DFT results

crystal & case & functional & remark & E_vac − E_F [eV] \\
\hline
ZrSnTe4 & sheet, +0.8% biaxial strain in its plane & PBEsol & - & 5.26 \\
VSnSe₄ & isolated sheet, uniaxial ΔL/L_0 = +1% along the in-plane direction orthogonal to a shortest lattice vector & HSE06 & doubtful: this k-mesh is coarse for a metal & 5.62 \\
PdNb₂S₆ & isolated sheet, strained +2% along both in-plane axes & PBE & - & 5.70 \\
PdNb₂Te₆ & isolated sheet, strained -0.75% along both in-plane axes & rev-vdW-DF2 & - & 4.77 \\
FeBr₂ (iron(II) bromide) & isolated sheet, strained +2% along both in-plane axes & LDA & - & 5.11 \\
TiSSe & isolated sheet, strained -1.2% along both in-plane axes & BLYP & doubtful & 5.07 \\
TaWTe₄ & isolated sheet, strained -2% along both in-plane axes & revPBE & - & 4.54 \\
Ta₄MoS₁₀ & isolated sheet & r2SCAN & - & 6.00 \\
MoReS₄ & isolated sheet & PBEsol & - & 4.51 \\
InSbTe₃ & isolated sheet, constrained to the BiSbTe₃ lattice & PBEsol & - & 5.21 \\
TiSe₂ (titanium diselenide) & isolated sheet, strained -3% along both in-plane axes & PBEsol & - & 5.27 \\
ReMoTe₄ & isolated sheet & PBEsol & - & 4.35 \\
GeIn2STe3 & sheet, on the lattice of GeAs2STe3 & LDA & - & 5.02 \\
TiMoTe₄ & isolated sheet, -1% uniaxial strain along the shortest lattice vector & PBEsol & doubtful & 4.99 \\
TaWS₄ & isolated sheet & PBE & - & 5.85 \\
VSe₂ (vanadium diselenide) & isolated sheet & HSEsol & doubtful: this k-mesh is coarse for a metal & 4.90 \\